Computed values

r²SCAN+rVV10+SOC gives the (100) surface of monoclinic Ta2PtPd4 (space group C2/m, monoclinic) (8.9 Å thick layer) a calculated VBM–CBM gap of 0.00 eV.